DFT results

Compound	Symmetry	Method	Volume [Å³ per atom]
CuKH$_{2}$	No. 122	r2SCAN meta-GGA	13.3
Rb2Lu3SbS4	R-3m	r2SCAN meta-GGA	26.7